[ωB97M-V//ωB97X-D3(BJ)] the gas-phase dissociation SeCl(NH2)⁺ → Se(NH2)⁺ + Cl (remark: not checked against measurements; spin-contaminated): 0 K dissociation energy = 2.38 eV
[ωB97M-V//ωB97X-D3(BJ)] anion dissociation (CCl2I⁻ → CClI⁻ + Cl, gas phase) (remark: not checked against measurements): 0 K dissociation energy = 3.26 eV
[ωB97M-V//ωB97X-D3(BJ)] gas-phase dissociation SiH2(OEt)⁻ → SiH2⁻ + OEt (remark: not checked against measurements; a structure keeps a stray imaginary mode): 0 K dissociation energy = 3.96 eV
[ωB97M-V//ωB97X-D3(BJ)] gas-phase dissociation MeNO2⁻ → NO2⁻ + CH3, parent molecule: nitromethane (remark: not checked against measurements): 0 K dissociation energy = 0.55 eV
[ωB97M-V//ωB97X-D3(BJ)] the gas-phase dissociation Ir(Me-amd)(cod)⁺ → Ir(Me-amd)⁺ + cod, Me-amd: N,N'-dimethylacetamidinato, cod: 1,5-cyclooctadiene (remark: not checked against measurements): 0 K dissociation energy = 4.52 eV
[ωB97M-V//ωB97X-D3(BJ)] reaction MnO⁺(g) → Mn⁺(g) + O(g) (remark: not checked against measurements; spin-contaminated): 0 K dissociation energy = 2.57 eV
[ωB97M-V//ωB97X-D3(BJ)] gas-phase dissociation HfPh(OMe)3⁺ (rearranged) → Hf(OMe)3 + Ph⁺ (remark: not checked against measurements): 0 K dissociation energy = 4.12 eV
[ωB97M-V//ωB97X-D3(BJ)] dissociation of gas-phase SiF3Br⁺ into SiF3⁺ and Br (remark: not checked against measurements): 0 K dissociation energy = 1.79 eV
[ωB97M-V//ωB97X-D3(BJ)] gas-phase dissociation Cu(NMe2)2⁺ → Cu(NMe2) + NMe2⁺ (remark: not checked against measurements; the double hybrid and the other functionals disagree; a ground state's spin is unsure; spin-contaminated; the ion is taken intact, though it has a lower isomer): 0 K dissociation energy = 4.88 eV
[ωB97M-V//ωB97X-D3(BJ)] the gas-phase dissociation InMe(OAc)⁺ → In(OAc)⁺ + CH3 (remark: not checked against measurements): 0 K dissociation energy = 3.09 eV
[ωB97M-V//ωB97X-D3(BJ)] gas-phase dissociation RhMe(CO)4⁺ → RhMe(CO)3⁺ + CO (remark: not checked against measurements; far from the other functionals): 0 K dissociation energy = 0.84 eV
[ωB97M-V//ωB97X-D3(BJ)] loss of OH⁺ from gaseous TaO(OH)3⁺ to leave neutral TaO(OH)2 (remark: not checked against measurements): 0 K dissociation energy = 8.42 eV
[ωB97M-V//ωB97X-D3(BJ)] SbCl2 + O⁺ dissociation channel of the isolated, rearranged SbOCl2⁺ ion (remark: not checked against measurements): 0 K dissociation energy = 7.45 eV
[ωB97M-V//ωB97X-D3(BJ)] gas-phase dissociation TiCp(OH)3⁺ → TiCp(OH)2 + OH⁺ (remark: not checked against measurements): 0 K dissociation energy = 8.52 eV
[ωB97M-V//ωB97X-D3(BJ)] gas-phase dissociation iPr-amd⁻ → (CH3)2CHNC(CH3)N + iPr⁻, parent molecule: the neutral radical of the N,N'-diisopropylacetamidinato ligand (remark: not checked against measurements): 0 K dissociation energy = 5.33 eV
[ωB97M-V//ωB97X-D3(BJ)] loss of NSi2H6 from gas-phase ZrCl3(NSi2H6)⁺ to form ZrCl3⁺ (remark: not checked against measurements): 0 K dissociation energy = 2.97 eV
[ωB97M-V//ωB97X-D3(BJ)] dissociation of gas-phase AlH3(PH3)⁺ into AlH2(PH3)⁺ and H (remark: not checked against measurements): 0 K dissociation energy = 0.37 eV
[ωB97M-V//ωB97X-D3(BJ)] gas-phase dissociation GaMe2(AsH3)⁻ → GaMe(AsH3) + CH3⁻ (remark: not checked against measurements): 0 K dissociation energy = 2.33 eV
[ωB97M-V//ωB97X-D3(BJ)] gas-phase dissociation AlCpH2⁺ → AlH2⁺ + Cp (remark: not checked against measurements): 0 K dissociation energy = 2.23 eV
[ωB97M-V//ωB97X-D3(BJ)] gas-phase dissociation Fe(chd)(CO)2⁺ → Fe(CO)2⁺ + chd, chd: 1,3-cyclohexadiene (remark: not checked against measurements): 0 K dissociation energy = 1.93 eV
[ωB97M-V//ωB97X-D3(BJ)] the gas-phase dissociation GaMe(OMe)2⁺ (rearranged) → Ga(OMe)2 + CH3⁺ (remark: not checked against measurements): 0 K dissociation energy = 4.47 eV
[ωB97M-V//ωB97X-D3(BJ)] loss of Cl⁻ from gaseous SiHCl⁻ to give SiH (remark: not checked against measurements): 0 K dissociation energy = 1.97 eV
[ωB97M-V//ωB97X-D3(BJ)] anion dissociation (TiH4⁻ → TiH3⁻ + H, gas phase) (remark: not checked against measurements): 0 K dissociation energy = 2.84 eV
[ωB97M-V//ωB97X-D3(BJ)] gas-phase dissociation Ru(Me-amd)(CO)⁺ → Ru(Me-amd)⁺ + CO, Me-amd: N,N'-dimethylacetamidinato (remark: not checked against measurements; far from the other functionals): 0 K dissociation energy = 1.65 eV